Simulation summary

[PET-OMAD-S (machine-learned potential)] SrMg2InAl (I4mm): formation energy = -0.22 eV per atom
[LDA] CaAg2Se2 (P-3m1) (remark: doubtful: it includes the strain energy of another functional's geometry): formation energy = -0.80 eV per atom
[GGA-PBEsol] WGa2 (R-3m, #166): formation energy = 0.53 eV per atom
[LAK] Heusler MgNi2In (Fm-3m, #225): formation energy = -0.12 eV per atom